First-principles data

With LDA, we obtain for LaNiGa$_2$ [Cmmm] (+2.25% biaxial strain in the (001) plane, other dimensions held) an average nearest-neighbor distance ⟨d$_{NN}$⟩ of 2.624 Å, a minimum first-shell coordination distance d$_{min}$ of Ni of 2.421 Å and a maximum first-shell bond length around nickel of 2.513 Å.

With PBEsol, we obtain for Sr$_3$Zr$_2$TiO$_9$ [Cmmm] (+0.75% shear strain between [010] and [100]) (remark: doubtful: the cell may not be fully relaxed) an average nearest-neighbor distance ⟨d$_{NN}$⟩ of 2.118 Å and a minimum first-shell coordination distance d$_{min}$ of Ti of 1.927 Å.

With PBEsol, we obtain for RbLiF2 [C2/c] (+2.4% uniaxial strain along [100], other dimensions held) an average nearest-neighbor distance ⟨d$_{NN}$⟩ of 2.083 Å, a minimum first-shell coordination distance d$_{min}$ of Li of 1.828 Å and a maximum first-shell bond length around lithium of 1.885 Å.

With PBE+D3(BJ), we obtain for Sn$_4$Se$_5$Te$_3$ [Cm] (on the lattice of W4Se5Te3) an average nearest-neighbor distance ⟨d$_{NN}$⟩ of 2.746 Å and an average Sn-site bond length (6 nearest neighbors) of 2.905 Å.

With r²SCAN, we obtain for Ti8CN7 [Cmmm] (+3% biaxial strain in the (001) plane, other dimensions held) an average nearest-neighbor distance ⟨d$_{NN}$⟩ of 2.125 Å, a minimum first-shell coordination distance d$_{min}$ of C of 2.125 Å and a maximum first-shell bond length around carbon of 2.157 Å.

With PBEsol, we obtain for TaNbC$_2$ [R$\bar{3}$m] (+3% uniaxial strain along [11-20], other dimensions held) an average nearest-neighbor distance ⟨d$_{NN}$⟩ of 2.218 Å, a minimum first-shell coordination distance d$_{min}$ of Nb of 2.233 Å and a maximum first-shell bond length around niobium of 2.267 Å.

Calculations on YLuAl2O6 [P-3m1, #164] (-3.6% biaxial strain in the (0001) plane, other dimensions held) with PBEsol yield an average nearest-neighbor distance ⟨d$_{NN}$⟩ of 1.889 Å, a minimum first-shell coordination distance d$_{min}$ of Lu of 2.143 Å and a maximum first-shell bond length around lutetium of 2.143 Å.

Calculations on a two-dimensional (2D) nanosheet of HfSeTe with PBE yield an average nearest-neighbor distance ⟨d$_{NN}$⟩ of 2.753 Å, a height difference Δz between the highest and lowest atoms of 3.336 Å, a lattice parameter along the a axis of 3.867 Å and an average Hf-site bond length (6 nearest neighbors) of 2.791 Å.

Calculations on K$_3$In$_3$Bi$_2$ [P$\bar{6}$m2] (on the lattice of K3Ag3Bi2) with r²SCAN yield an average nearest-neighbor distance ⟨d$_{NN}$⟩ of 3.188 Å and a mean first-shell distance ⟨R⟩ for the In site of 3.377 Å.

With PBEsol, we obtain for GaAlN$_2$ [P3m1] (+1% biaxial strain in the (0001) plane, other dimensions held) an average nearest-neighbor distance ⟨d$_{NN}$⟩ of 1.921 Å, a minimum first-shell coordination distance d$_{min}$ of Al of 1.907 Å and a maximum first-shell bond length around aluminum of 1.922 Å.

Calculations on MnPbCl$_6$ [R3] (on the lattice of MnGeCl6) with rev-vdW-DF2 yield an average nearest-neighbor distance ⟨d$_{NN}$⟩ of 2.331 Å and an average Pb-site bond length (6 nearest neighbors) of 2.845 Å.

With PBEsol, we obtain for a two-dimensional (2D) nanosheet of Mn$_2$P$_2$S$_3$Te$_3$ (+1% biaxial strain in its plane) an average nearest-neighbor distance ⟨d$_{NN}$⟩ of 2.310 Å, a height difference Δz between the highest and lowest atoms of 3.242 Å, a minimum first-shell coordination distance d$_{min}$ of Mn of 2.517 Å and a maximum first-shell bond length around manganese of 2.808 Å.